Relaxed structures from a DFT study of CH3 adsorbed on Ru(0001) precovered with 1.3 dmpd per nm²

They can include metastable forms and reference structures, such as a clean host or a free molecule. Learned potentials proposed many of the starting structures, and made any amorphous part.

A slab (C15H25Ru100), relaxed in rev-vdW-DF2 with the first 50 atoms held:
140
Lattice="13.5531 0 0 -6.7765 11.7373 0 0 0 25" pbc="T T F"
Ru 0 1.565 6
Ru 2.711 1.565 6
Ru 5.421 1.565 6
Ru 8.132 1.565 6
Ru 10.842 1.565 6
Ru -1.355 3.912 6
Ru 1.355 3.912 6
Ru 4.066 3.912 6
Ru 6.777 3.912 6
Ru 9.487 3.912 6
Ru -2.711 6.26 6
Ru 0 6.26 6
Ru 2.711 6.26 6
Ru 5.421 6.26 6
Ru 8.132 6.26 6
Ru -4.066 8.607 6
Ru -1.355 8.607 6
Ru 1.355 8.607 6
Ru 4.066 8.607 6
Ru 6.776 8.607 6
Ru -5.421 10.955 6
Ru -2.711 10.955 6
Ru 0 10.955 6
Ru 2.711 10.955 6
Ru 5.421 10.955 6
Ru 1.355 0.782 8.138
Ru 4.066 0.782 8.138
Ru 6.777 0.782 8.138
Ru 9.487 0.782 8.138
Ru 12.198 0.782 8.138
Ru 0 3.13 8.138
Ru 2.711 3.13 8.138
Ru 5.421 3.13 8.138
Ru 8.132 3.13 8.138
Ru 10.843 3.13 8.138
Ru -1.355 5.477 8.138
Ru 1.355 5.477 8.138
Ru 4.066 5.477 8.138
Ru 6.777 5.477 8.138
Ru 9.487 5.477 8.138
Ru -2.711 7.825 8.138
Ru 0 7.825 8.138
Ru 2.711 7.825 8.138
Ru 5.421 7.825 8.138
Ru 8.132 7.825 8.138
Ru -4.066 10.172 8.138
Ru -1.355 10.172 8.138
Ru 1.355 10.172 8.138
Ru 4.066 10.172 8.138
Ru 6.777 10.172 8.138
Ru -2.706 6.252 10.231
Ru 2.71 6.258 10.243
Ru 6.773 8.604 10.246
Ru 0.005 1.567 10.275
Ru 2.713 1.569 10.277
Ru 5.421 1.563 10.28
Ru 8.123 1.57 10.261
Ru 10.85 1.566 10.271
Ru -1.35 3.914 10.282
Ru 1.36 3.913 10.275
Ru 4.066 3.912 10.278
Ru 6.777 3.913 10.275
Ru 9.486 3.905 10.275
Ru -0.001 6.258 10.285
Ru 5.42 6.263 10.28
Ru 8.133 6.273 10.279
Ru -4.057 8.601 10.265
Ru -1.36 8.6 10.274
Ru 1.359 8.607 10.291
Ru 4.064 8.609 10.282
Ru -5.418 10.952 10.283
Ru -2.715 10.954 10.272
Ru 0.01 10.953 10.261
Ru 2.702 10.962 10.265
Ru 5.415 10.965 10.266
Ru 1.359 0.793 12.334
Ru 12.244 0.767 12.325
Ru 0.01 3.131 12.333
Ru 2.712 3.1 12.331
Ru 10.874 3.12 12.344
Ru 5.401 3.179 12.329
Ru 8.134 3.173 12.344
Ru 6.77 5.434 12.324
Ru -1.332 5.458 12.348
Ru 9.484 5.479 12.339
Ru 0.002 7.852 12.325
Ru 1.385 10.128 12.344
Ru -4.073 10.194 12.341
Ru -1.347 10.169 12.338
Ru 4.054 10.177 12.315
Ru 4.035 0.786 12.36
Ru 6.731 0.811 12.447
Ru 9.521 0.799 12.405
Ru 1.361 5.479 12.376
Ru 4.073 5.475 12.377
Ru -2.669 7.827 12.43
Ru 2.717 7.827 12.379
Ru 5.411 7.837 12.351
Ru 6.752 10.209 12.365
Ru 8.097 7.824 12.475
C 2.72 6.245 14.039
C -2.89 6.387 14.107
C 6.775 8.653 14.105
C -1.249 11.717 14.128
C 9.426 2.213 14.151
H 9.739 5.715 14.247
H 8.526 2.88 14.312
H -1.158 10.604 14.33
C 7.986 0.152 14.371
C -4.335 8.448 14.377
H 6.817 9.766 14.359
H 4.557 0.353 14.53
C 9.282 0.807 14.53
H 1.816 5.714 14.455
H 3.615 5.712 14.47
H -2.019 5.857 14.55
H 2.716 7.272 14.495
H 5.783 8.255 14.454
H -4.282 9.557 14.529
H 1.245 10.782 14.524
C 6.686 0.767 14.571
H 10.319 2.719 14.576
C -3.039 7.774 14.551
C 7.912 7.855 14.586
H 11.327 0.552 15.194
H 5.575 2.512 15.196
H 6.795 6.101 15.179
H 3.571 10.8 15.233
C 10.321 0.153 15.404
H -1.041 8.028 15.36
C 6.419 1.891 15.542
C 7.632 6.723 15.54
C -2.082 8.307 15.588
H 7.282 2.547 15.705
H 8.499 6.071 15.702
H -2.143 9.402 15.664
H 10.091 0.326 16.472
H 6.144 1.46 16.521
H 7.346 7.143 16.521
H -2.341 7.896 16.582

A slab (C15H25Ru100), relaxed in rev-vdW-DF2 with the first 50 atoms held:
140
Lattice="13.5531 0 0 -6.7765 11.7373 0 0 0 25" pbc="T T F"
Ru 0 1.565 6
Ru 2.711 1.565 6
Ru 5.421 1.565 6
Ru 8.132 1.565 6
Ru 10.842 1.565 6
Ru -1.355 3.912 6
Ru 1.355 3.912 6
Ru 4.066 3.912 6
Ru 6.777 3.912 6
Ru 9.487 3.912 6
Ru -2.711 6.26 6
Ru 0 6.26 6
Ru 2.711 6.26 6
Ru 5.421 6.26 6
Ru 8.132 6.26 6
Ru -4.066 8.607 6
Ru -1.355 8.607 6
Ru 1.355 8.607 6
Ru 4.066 8.607 6
Ru 6.776 8.607 6
Ru -5.421 10.955 6
Ru -2.711 10.955 6
Ru 0 10.955 6
Ru 2.711 10.955 6
Ru 5.421 10.955 6
Ru 1.355 0.782 8.138
Ru 4.066 0.782 8.138
Ru 6.777 0.782 8.138
Ru 9.487 0.782 8.138
Ru 12.198 0.782 8.138
Ru 0 3.13 8.138
Ru 2.711 3.13 8.138
Ru 5.421 3.13 8.138
Ru 8.132 3.13 8.138
Ru 10.843 3.13 8.138
Ru -1.355 5.477 8.138
Ru 1.355 5.477 8.138
Ru 4.066 5.477 8.138
Ru 6.777 5.477 8.138
Ru 9.487 5.477 8.138
Ru -2.711 7.825 8.138
Ru 0 7.825 8.138
Ru 2.711 7.825 8.138
Ru 5.421 7.825 8.138
Ru 8.132 7.825 8.138
Ru -4.066 10.172 8.138
Ru -1.355 10.172 8.138
Ru 1.355 10.172 8.138
Ru 4.066 10.172 8.138
Ru 6.777 10.172 8.138
Ru 9.492 3.921 10.23
Ru 2.715 10.952 10.249
Ru -0.004 1.559 10.278
Ru 2.713 1.558 10.267
Ru 5.413 1.562 10.266
Ru 8.135 1.574 10.266
Ru 10.831 1.558 10.274
Ru -1.345 3.917 10.277
Ru 1.351 3.914 10.266
Ru 4.058 3.918 10.279
Ru 6.78 3.903 10.272
Ru -2.714 6.256 10.277
Ru -0.005 6.264 10.277
Ru 2.718 6.252 10.251
Ru 5.417 6.26 10.29
Ru 8.137 6.257 10.275
Ru -4.072 8.605 10.274
Ru -1.356 8.605 10.274
Ru 1.352 8.608 10.272
Ru 4.075 8.607 10.276
Ru 6.781 8.608 10.275
Ru 5.417 10.944 10.28
Ru -5.425 10.953 10.278
Ru -2.712 10.955 10.28
Ru 0.004 10.957 10.278
Ru 1.338 0.75 12.348
Ru 4.11 0.799 12.33
Ru 6.726 0.796 12.341
Ru 12.217 0.764 12.323
Ru -0.03 3.094 12.345
Ru 5.42 3.117 12.322
Ru 10.87 3.136 12.339
Ru -1.381 5.485 12.322
Ru 6.749 5.484 12.329
Ru 2.712 7.813 12.34
Ru 5.444 7.829 12.339
Ru 8.096 7.802 12.335
Ru 1.343 10.168 12.349
Ru 6.773 10.174 12.337
Ru 2.715 3.09 12.418
Ru 8.116 3.146 12.429
Ru 1.305 5.495 12.436
Ru 4.118 5.475 12.351
Ru 9.478 5.497 12.356
Ru -2.719 7.83 12.359
Ru 0.027 7.839 12.351
Ru 4.101 10.135 12.362
Ru -4.047 10.155 12.366
Ru -1.379 10.158 12.36
Ru 9.518 0.749 12.475
C 1.386 2.517 14.147
C 9.459 3.707 14.113
C 1.42 7.031 14.127
C -2.728 9.382 14.061
C 2.69 10.938 14.099
H 0.352 2.974 14.288
H 10.507 3.261 14.255
H 1.692 10.429 14.336
C 8.42 1.414 14.384
C 2.466 4.794 14.364
H 2.43 7.51 14.354
H 7.437 0.904 14.538
C 8.344 2.87 14.549
C 2.523 3.343 14.542
H 3.451 5.303 14.521
H 0.619 7.687 14.543
H -2.732 8.34 14.482
H -3.634 9.893 14.488
H -1.839 9.901 14.506
H 3.522 10.271 14.453
C 9.59 0.582 14.585
H 1.372 1.502 14.593
H 9.467 4.729 14.55
C 1.298 5.628 14.556
H -0.792 5.669 15.123
H 11.671 0.479 15.161
H 3.774 1.728 15.263
H 7.104 4.472 15.32
H 4.485 3.357 15.413
C 10.721 0.906 15.527
C 3.551 2.783 15.486
H 6.414 2.834 15.489
C 7.344 3.418 15.53
C 0.175 5.302 15.512
H 10.861 1.983 15.678
H 0.077 4.231 15.719
H 10.508 0.457 16.515
H 3.191 2.853 16.53
H 0.366 5.809 16.476
H 7.741 3.347 16.561

A slab (C15H25Ru100), relaxed in rev-vdW-DF2 with the first 50 atoms held:
140
Lattice="13.5531 0 0 -6.7765 11.7373 0 0 0 25" pbc="T T F"
Ru 0 1.565 6
Ru 2.711 1.565 6
Ru 5.421 1.565 6
Ru 8.132 1.565 6
Ru 10.842 1.565 6
Ru -1.355 3.912 6
Ru 1.355 3.912 6
Ru 4.066 3.912 6
Ru 6.777 3.912 6
Ru 9.487 3.912 6
Ru -2.711 6.26 6
Ru 0 6.26 6
Ru 2.711 6.26 6
Ru 5.421 6.26 6
Ru 8.132 6.26 6
Ru -4.066 8.607 6
Ru -1.355 8.607 6
Ru 1.355 8.607 6
Ru 4.066 8.607 6
Ru 6.776 8.607 6
Ru -5.421 10.955 6
Ru -2.711 10.955 6
Ru 0 10.955 6
Ru 2.711 10.955 6
Ru 5.421 10.955 6
Ru 1.355 0.782 8.138
Ru 4.066 0.782 8.138
Ru 6.777 0.782 8.138
Ru 9.487 0.782 8.138
Ru 12.198 0.782 8.138
Ru 0 3.13 8.138
Ru 2.711 3.13 8.138
Ru 5.421 3.13 8.138
Ru 8.132 3.13 8.138
Ru 10.843 3.13 8.138
Ru -1.355 5.477 8.138
Ru 1.355 5.477 8.138
Ru 4.066 5.477 8.138
Ru 6.777 5.477 8.138
Ru 9.487 5.477 8.138
Ru -2.711 7.825 8.138
Ru 0 7.825 8.138
Ru 2.711 7.825 8.138
Ru 5.421 7.825 8.138
Ru 8.132 7.825 8.138
Ru -4.066 10.172 8.138
Ru -1.355 10.172 8.138
Ru 1.355 10.172 8.138
Ru 4.066 10.172 8.138
Ru 6.777 10.172 8.138
Ru 8.126 1.553 10.233
Ru -1.352 8.601 10.225
Ru -0.003 1.575 10.272
Ru 2.709 1.566 10.277
Ru 5.424 1.565 10.267
Ru 10.838 1.575 10.28
Ru -1.346 3.91 10.253
Ru 1.361 3.912 10.268
Ru 4.056 3.911 10.274
Ru 6.781 3.912 10.275
Ru 9.477 3.909 10.264
Ru -2.718 6.25 10.291
Ru 0.01 6.271 10.284
Ru 2.714 6.26 10.263
Ru 5.418 6.263 10.285
Ru 8.132 6.267 10.277
Ru -4.064 8.62 10.279
Ru 1.35 8.608 10.277
Ru 4.068 8.61 10.27
Ru 6.776 8.612 10.277
Ru -2.702 10.943 10.272
Ru 2.717 10.944 10.282
Ru -5.425 10.95 10.253
Ru -0.006 10.954 10.278
Ru 5.417 10.955 10.274
Ru 1.325 0.798 12.344
Ru 4.098 0.798 12.333
Ru 6.769 0.797 12.336
Ru 9.498 0.754 12.348
Ru 12.172 0.757 12.318
Ru 0.032 3.114 12.35
Ru 5.415 3.148 12.318
Ru 1.383 5.516 12.316
Ru 4.084 5.489 12.327
Ru 6.756 5.503 12.327
Ru 9.461 5.512 12.348
Ru -2.716 7.806 12.339
Ru 0.035 7.811 12.348
Ru 2.719 7.833 12.337
Ru 5.421 7.822 12.337
Ru 8.125 7.782 12.333
Ru 1.383 10.158 12.324
Ru 4.072 10.17 12.337
Ru 2.723 3.134 12.39
Ru 8.105 3.135 12.424
Ru -1.326 5.49 12.354
Ru -1.317 10.179 12.431
Ru 6.739 10.165 12.366
Ru 10.888 3.131 12.463
Ru -4.101 10.167 12.473
C -1.333 3.975 14.088
C -1.522 8.76 14.127
C -5.43 10.983 14.101
C 8.315 1.762 14.15
H 1.389 0.361 14.341
H 9.228 1.092 14.287
H -1.37 5.103 14.315
H -2.436 8.084 14.261
C 9.768 3.818 14.354
C -2.989 10.805 14.374
H 3.83 0.176 14.521
C 2.904 3.225 14.533
C 8.466 3.164 14.534
H -0.353 3.586 14.469
H 9.726 4.933 14.486
C -1.684 10.15 14.548
H 7.134 10.588 14.46
H 7.442 1.252 14.594
C 11.066 3.213 14.583
H -0.646 8.24 14.569
C -4.287 10.198 14.587
H 3.853 2.783 14.882
H 2.862 4.269 14.884
H 2.068 2.665 14.985
H 12.139 1.442 15.204
H 8.153 8.444 15.189
H 6.455 3.394 15.302
H 7.413 4.892 15.3
H 0.317 10.433 15.335
H 6.002 0.101 15.536
C 7.465 3.803 15.463
C -4.56 9.066 15.543
C -0.72 10.739 15.545
C 11.327 2.098 15.563
H -3.693 8.414 15.702
H 10.446 1.476 15.757
H 11.644 2.534 16.527
H 7.75 3.627 16.518
H -4.842 9.487 16.525
H -0.98 10.406 16.568

A slab (C15H25Ru100), relaxed in rev-vdW-DF2 with the first 50 atoms held:
140
Lattice="13.5531 0 0 -6.7765 11.7373 0 0 0 25" pbc="T T F"
Ru 0 1.565 6
Ru 2.711 1.565 6
Ru 5.421 1.565 6
Ru 8.132 1.565 6
Ru 10.842 1.565 6
Ru -1.355 3.912 6
Ru 1.355 3.912 6
Ru 4.066 3.912 6
Ru 6.777 3.912 6
Ru 9.487 3.912 6
Ru -2.711 6.26 6
Ru 0 6.26 6
Ru 2.711 6.26 6
Ru 5.421 6.26 6
Ru 8.132 6.26 6
Ru -4.066 8.607 6
Ru -1.355 8.607 6
Ru 1.355 8.607 6
Ru 4.066 8.607 6
Ru 6.776 8.607 6
Ru -5.421 10.955 6
Ru -2.711 10.955 6
Ru 0 10.955 6
Ru 2.711 10.955 6
Ru 5.421 10.955 6
Ru 1.355 0.782 8.138
Ru 4.066 0.782 8.138
Ru 6.777 0.782 8.138
Ru 9.487 0.782 8.138
Ru 12.198 0.782 8.138
Ru 0 3.13 8.138
Ru 2.711 3.13 8.138
Ru 5.421 3.13 8.138
Ru 8.132 3.13 8.138
Ru 10.843 3.13 8.138
Ru -1.355 5.477 8.138
Ru 1.355 5.477 8.138
Ru 4.066 5.477 8.138
Ru 6.777 5.477 8.138
Ru 9.487 5.477 8.138
Ru -2.711 7.825 8.138
Ru 0 7.825 8.138
Ru 2.711 7.825 8.138
Ru 5.421 7.825 8.138
Ru 8.132 7.825 8.138
Ru -4.066 10.172 8.138
Ru -1.355 10.172 8.138
Ru 1.355 10.172 8.138
Ru 4.066 10.172 8.138
Ru 6.777 10.172 8.138
Ru 2.717 1.57 10.227
Ru 2.71 6.26 10.247
Ru -4.062 8.605 10.245
Ru 0.003 1.555 10.277
Ru 5.431 1.569 10.276
Ru 8.127 1.568 10.264
Ru 10.833 1.567 10.28
Ru -1.36 3.911 10.287
Ru 1.355 3.909 10.275
Ru 4.065 3.914 10.284
Ru 6.777 3.912 10.274
Ru 9.492 3.903 10.254
Ru -2.703 6.259 10.28
Ru 0.001 6.254 10.276
Ru 5.415 6.255 10.278
Ru 8.131 6.257 10.275
Ru -1.361 8.598 10.275
Ru 1.361 8.601 10.286
Ru 4.061 8.602 10.281
Ru 6.776 8.606 10.281
Ru -2.722 10.947 10.274
Ru -0.004 10.947 10.276
Ru -5.417 10.963 10.263
Ru 2.713 10.952 10.265
Ru 5.41 10.955 10.268
Ru 6.744 0.745 12.343
Ru 4.093 0.786 12.34
Ru 12.198 0.77 12.323
Ru -0.033 3.134 12.327
Ru 2.711 3.117 12.343
Ru 5.397 3.141 12.322
Ru -1.341 5.477 12.337
Ru 6.767 5.505 12.35
Ru 9.494 5.463 12.343
Ru -0.03 7.841 12.328
Ru 5.447 7.836 12.327
Ru 1.346 10.135 12.345
Ru 4.103 10.145 12.332
Ru -1.334 10.152 12.322
Ru 6.723 10.175 12.341
Ru 9.49 0.742 12.417
Ru 1.341 0.797 12.432
Ru 10.898 3.124 12.352
Ru 8.082 3.153 12.45
Ru 1.349 5.47 12.376
Ru 4.061 5.46 12.374
Ru -2.671 7.786 12.362
Ru 2.716 7.819 12.383
Ru 8.106 7.818 12.354
Ru -4.036 10.136 12.47
C 2.7 6.257 14.028
C 8.166 0.157 14.142
C 2.684 1.355 14.116
C 8.213 4.66 14.128
C -4.099 8.587 14.096
H 7.135 0.618 14.287
H 3.729 0.908 14.262
H 9.225 5.143 14.343
H 8.455 8.081 14.337
C 9.258 2.426 14.363
C -5.141 10.804 14.381
C 1.563 0.522 14.55
C 9.308 0.975 14.54
H 2.694 2.379 14.549
H 10.245 2.931 14.52
H 7.407 5.318 14.528
H 1.793 5.749 14.463
H 3.595 5.738 14.472
H 2.703 7.302 14.456
H -3.269 7.921 14.453
H 7.428 10.296 14.535
C 8.094 3.265 14.57
C -3.973 9.969 14.581
H 1.374 10.876 14.584
H 6.016 3.336 15.164
H -1.901 9.834 15.179
H 3.776 11.087 15.25
H 0.322 2.126 15.317
H 11.27 0.977 15.41
C 10.334 0.405 15.48
H 13.191 0.487 15.498
C 0.566 1.074 15.532
C 6.978 2.941 15.534
C -2.845 10.288 15.528
H 6.862 1.867 15.721
H -2.683 11.364 15.66
H 9.974 0.47 16.524
H 7.191 3.424 16.505
H -3.078 9.864 16.522
H 0.967 1.008 16.562
